Computed values

Sr2PbGe2 in Cmmm, orthorhombic, r2SCAN cell and atomic positions, with b > c > a by r2SCAN + Boltzmann transport with a constant mean free path (remark: this method missed its lab check) -> apparent carrier density from the size of the mean Hall coefficient at 295 K 1.88 ×10²² cm⁻³, Hall mobility at 295 K per nm of mean free path 1.40 cm²/(V s)
amorphous WO3 with 4.1 OH per nm² (a model of tungsten's native oxide), reaction O-H* + Ru(C6H6)(chd) → O-Ru(C6H6)(chd·H)* (Ru(C6H6)(chd) = (benzene)(1,3-cyclohexadiene)ruthenium), 1.46 nm² cell by HSE06-D3(BJ)//r2SCAN+rVV10 (remark: r2SCAN+rVV10 missed its lab check on barriers; a lower path may exist; one patch of a glass that a learned potential made; the saddle may be that of another motion) -> activation barrier (from the adsorbed state) 0.16 eV, transition-state energy (relative to the separated reactants) -0.76 eV